Simulation summary

CaAl2O4(010) (space group P21/m), CaAl2O4-terminated, with CaAl2O4 beneath
functional: r2SCAN
energy separation of unfilled surface states below the conduction-band bottom: 1.00 eV
azimuthally averaged tensile surface stress: 2.6 N/m

Cu2(PO4)F(10-1) (space group C2/c), O-terminated, with O and Cu beneath
functional: r2SCAN
energy separation of unfilled surface states below the conduction-band bottom: 0.27 eV
azimuthally averaged tensile surface stress: 2.3 N/m